When tetragonal LaFe₂Al₂B (space group P4/mmm, #123) is calculated with r²SCAN, the formation energy is -0.29 eV/atom.
When C12H12BF2N3O (space group P-1) is calculated with r2SCAN+rVV10, the elastic constant (C45) is -0.9 GPa, the elastic constant (C46) is 2.3 GPa and the elastic constant (C56) is -0.8 GPa.
When monoclinic Ca₂(O₂)F₂ (space group C2/m, #12) is calculated with r²SCAN, the electron mass (along b) is 0.40 m_e, the electron mass (at 13° from c) is 2.7 m_e and the electron mass (at 13° from the normal to the bc plane) is 7.3 m_e.
We ran r²SCAN on tetragonal La₂Rh₄InSb₃ (space group P4̄m2, #115) and found that its resistivity times mean free path along worst axis is 43.0 ×10⁻¹⁶ Ω m² and its spin polarisation of current is 7 %.
We ran r²SCAN on orthorhombic YPSe (space group Pnma, #62) and found that its volume is 21.7 Å³/atom.
We ran r2SCAN+U on monoclinic BaYCr₂O₈ (space group C2, #5) and found that its elastic constant (C46) is -2.0 GPa.
When monoclinic Mg₂Pt₂Zn₃ (space group C2/m, #12) is calculated with r²SCAN, the electrons per atom (filled shells, Pt 5d) is 9.4, the band centre from the Fermi level (filled shells, Pt 5d) is -3.50 eV, the electrons per atom (filled shells, Zn 3d) is 10 and the band centre from the Fermi level (filled shells, Zn 3d) is -7.67 eV.
When NbWO5 (space group C2/c) is calculated with GW (G0W0 from HSE06), the theoretical band gap is 1.37 eV.
When tetragonal Ag₄Al (space group I4/m, #87) is calculated with r²SCAN, the states at the Fermi level per eV per atom of its element (Ag 4d) is 0.047 and the states at the Fermi level per eV per atom of its element (Al 3p) is 0.51.
We ran r2SCAN shifted to the HSE06 gap on monoclinic Hf₂Pt₂SnGe (space group Pm, #6) and found that its refractive index at 589 nm (at 6° from c) is 4.87, its refractive index at 589 nm (nearly perpendicular to the bc plane) is 4.88 and its refractive index at 589 nm (along b) is 4.90.
We ran r²SCAN on tetragonal LaYZn₂As₂O₂ (space group P4mm, #99) and found that its hole mass (in the ab plane) is 0.30 m_e and its hole mass (along c) is 1.8 m_e.
When monoclinic Y₄AsPTe₂ (space group P2/m, #10) is calculated with r2SCAN+rVV10, the theoretical band gap is 0.00 eV.